Simulation summary

DFT (r2SCAN) run on amorphous In-Ga oxide (In:Ga = 2:1), In atom (bonded to 5 O; to 6 O without the defect; 2.40 Å from the defect) at an O vacancy holding one H (charge +1; as H on metal; the missing O was bonded to 2 In and 1 Ga; nearest metals Ga at 1.9 Å, In at 2.1 Å, In at 2.4 Å, Ga at 3.0 Å and In at 3.1 Å) (remark: not checked against measurements; a learned potential made the glass; without the cell's charged background, about 0.2 eV higher per unit of positive charge; with the core hole its sign may differ) finished: initial-state In 1s binding-energy shift (relative to its element's mean in the defect-free film) = 0.23 eV, initial-state In 1s binding-energy shift (relative to the same atom without the defect) = 0.31 eV
harmonic transition-state theory on r²SCAN+rVV10//rev-vdW-DF2 run on the reaction Co(CH2CHCH2)(CO)* → Co(CH2CHCH2)* + CO* on Co/Si-terminated CoSi2(110) (remark: the same calculation in rev-vdW-DF2 missed its lab check on barriers) finished: log10 of the forward rate constant in s⁻¹ (200 °C) = 9.9, log10 of the forward rate constant in s⁻¹ (300 °C) = 10.4, log10 of the forward rate constant in s⁻¹ (400 °C) = 10.8, log10 of the backward rate constant in s⁻¹ (300 °C, per site at unit coverages) = 1.5
rev-vdW-DF2 run on adsorbed MoF5 on Mo(110) with preadsorbed CH3 at 7.1 per nm², surface cell area 1.12 nm² (remark: this method missed its lab check on clean surfaces; the layer rearranges into a higher form than its reference, and a lower one may exist) finished: adsorption energy (negative if bound) = -2.61 eV
r²SCAN+rVV10 run on clean TiC(100) with adsorbed MoO2Cl2, adsorbed as the whole molecule, 0.82 per square nanometre finished: net Bader charge on the adsorbate = -1.06 e, work function change on adsorption = 0.74 eV
DD-PBE0 on HSE06 geometries run on HfSiO4 [I41/amd], La on Hf's site next to P on Si's site, charge +1, spin 1/2, about C2v symmetry, nucleus: Si with 4 O at 1.61 to 1.62 Å, 1.62 Å from the atom with the most spin (remark: the isotropic part lacks core polarization) finished: isotropic ²⁹Si hyperfine coupling a = 15.2 MHz, axial ²⁹Si hyperfine coupling b (A∥ = a + 2b) = -0.15 MHz
ωB97M-V/C-PCM//B3LYP-D4 run on the aqueous cleavage of the Ge-Ge bond of GeH(GeH3)(OH)-GeH3 (a cluster model of germanium) by acid hydrolysis with H3O⁺, 3 further explicit waters, etchant at 1 mol/L, direct path with no adduct (remark: this method missed its lab check; the change with temperature is unreliable; probably too high, as the hydronium must stay beside the bond; ωB97M-V's barriers for Ge and SiGe are far above those from measured etch rates) finished: log10 of the Eyring rate per bond in s⁻¹ (80 °C, 1 mol/L of etchant) = -16.5, log10 of the Eyring rate per bond in s⁻¹ (160 °C, 1 mol/L of etchant) = -12.9
ωB97M-V//ωB97X-D3(BJ) run on gas-phase ion-pair formation e⁻ + SiF3(iPr-amd) → SiF2(iPr-amd)⁺ + F⁻ + e⁻, iPr-amd: N,N'-diisopropylacetamidinato (remark: not checked against measurements) finished: thermochemical threshold energy at 0 K = 8.07 eV
r²SCAN+rVV10 run on β-phase Si3N4(0001) with mixed surface termination, 6.0 NH2 plus 6.0 NH per nm², etch step (*N)2Si(OH)2 + H2O(g) + NH3(g) → (*N)Si(OH)3 + *NH + NH3(g) (H2O breaking the Si-N back bond, with NH3 as the proton's relay; once the site has reacted with 1 H2O; the site also has a dative bond to *NH2), 1.50 nm² surface cell (remark: not checked against measurements; other bonds change too) finished: reaction energy (from the separated reactants to the separated products) = -1.65 eV, reaction energy (from the separated reactants to the separated products, at the best site found) = -1.68 eV, reaction energy (from the separated reactants to the adsorbed products, before desorption) = -2.03 eV, desorption energy of the gaseous product = 0.38 eV